Calculated properties

* boron monosulfide (space group No. 160): HSE06+D3 E_f -0.5 eV atom⁻¹
* KBa3Sn5SbO16 (space group P21/m): r2SCAN E_f -2.1 eV atom⁻¹
* W4IrAl2 (space group No. 139): SCAN E_f -0.3 eV atom⁻¹
* BiHg2TaF6 (space group No. 12): r2SCAN+rVV10 E_f -2.3 eV atom⁻¹
* Sc2Pt6Zn11 (space group No. 166): r2SCAN E_f -0.5 eV atom⁻¹
* Pm3S4 (space group No. 220), ISPIN = 1: r2SCAN+rVV10 E_f -2.4 eV atom⁻¹
* InAlP2 (space group No. 31): r2SCAN+rVV10 E_f -0.5 eV atom⁻¹
* Co3Al3Si4 (space group Im-3m): r2SCAN E_f -0.4 eV atom⁻¹
* YIr(BO3)2 (space group No. 148): HSE06 E_f -2.4 eV atom⁻¹
* tungsten sulfoselenide (space group No. 157): r2SCAN+rVV10 E_f -0.6 eV atom⁻¹
* Fe2IrH6 (space group No. 14): r2SCAN E_f 0.1 eV atom⁻¹
* Zn2(SeO3)F2 (space group No. 62): HSE06 E_f -1.7 eV atom⁻¹